First-principles data

| Formula | Space group | System | Functional | Remark | Surface energy [J/m2] |
|---|---|---|---|---|---|
| Ti6TaIn5 | Cmmm | (010) surface, 19.7 Å film | HSE | doubtful: it includes the strain energy of another functional's geometry | 1.39 |
| La3Pd2NiSn3 | P-62m | (10-10) surface, 19.7 Å film | HSE | doubtful: it includes the strain energy of another functional's geometry | 1.10 |
| RbLiCl2 | Cmcm | (100) surface, 8.2 Å film | r²SCAN | - | 0.24 |
| Cs2VF4 | I4/mmm | (100) surface, 8.5 Å film | r²SCAN | not the ground state | 0.42 |
| rubidium gold cadmium sulfide RbAuCdS$_2$ | Pcca | (001) surface plane, 10.4 Å thin film | HSE | - | 0.51 |
| Mn5Ga6 | Immm | (010) surface, 9.2 Å film | HSE | doubtful: it includes the strain energy of another functional's geometry | 1.05 |
| ZrNb2N | P4/nmm | (100) surface, 4.9 Å film | HSE | doubtful: it includes the strain energy of another functional's geometry | 2.40 |
| KLiZnTe2 | C2/m | (100) surface, 12.0 Å film | GGA-PBEsol | - | 0.32 |
| Ti$_2$PtNiAl$_2$ intermetallic | P$\bar{6}$m2 | (11$\bar{2}$0) surface plane, 8.7 Å thin film | LDA | doubtful: it includes the strain energy of another functional's geometry | 2.32 |
| YbPb intermetallic | P4/mmm | (101) surface plane, 8.3 Å thin film | r2SCAN+D3(BJ) | doubtful: it includes the strain energy of another functional's geometry | 0.80 |
| WGeAs | C2/m | (100) surface plane, 12.0 Å thin film | optB88-vdW | doubtful: it includes the strain energy of another functional's geometry | 1.63 |
| half-Heusler MgCuSb | - | (110) surface plane, 6.5 Å thin film | GGA-PBEsol | - | 0.90 |
| La$_5$Ag$_4$Cu intermetallic | P4/mmm | (110) surface plane, 5.2 Å thin film | r²SCAN | - | 0.82 |
| strontium lead sulfide Sr$_4$PbS$_5$ | I4/mmm | (100) surface plane, 4.2 Å thin film | HSE | - | 0.62 |
| CaF2-type nickel disilicide | - | (311) surface plane, 9.8 Å thin film | GGA-PBEsol | - | 1.57 |
| indium aluminum nitride In$_4$AlN$_5$ | I$\bar{4}$m2 | (100) surface plane, 6.9 Å thin film | LDA | doubtful: it includes the strain energy of another functional's geometry | 1.71 |
| InRhO3 | Pnma | (001) surface, 7.9 Å film | GGA-PBEsol | - | 1.60 |
| hafnium ruthenium silicide HfRu$_2$Si$_2$ | I4/mmm | (100) surface plane, 8.1 Å thin film | WC | doubtful: it includes the strain energy of another functional's geometry | 2.66 |
| barium silver phosphide BaAgP | P6$_3$/mmc | (11$\bar{2}$0) surface plane, 4.4 Å thin film | SevenNet-l3i5 (machine-learned potential) | - | 0.59 |
| ZrCuSn | P63mc | (11-20) surface, 4.4 Å film | MACE-MPA-0 (machine-learned potential) | - | 1.17 |
| Ca$_2$AuGa intermetallic | Amm2 | (010) surface plane, 8.2 Å thin film | SevenNet-l3i5 (machine-learned potential) | - | 0.52 |
| lutetium copper silicide LuCuSi | P6$_3$/mmc | (11$\bar{2}$0) surface plane, 6.1 Å thin film | PET-MAD-S 1.6 (machine-learned potential) | - | 1.84 |
| Hf$_2$CSi | P6$_3$/mmc | (11$\bar{2}$0) surface plane, 6.5 Å thin film | PET-OMat-S (machine-learned potential) | - | 1.84 |
| Au$_4$Cu$_3$ intermetallic | I4/mmm | (100) surface plane, 4.4 Å thin film | HSE | doubtful: it includes the strain energy of another functional's geometry | 1.15 |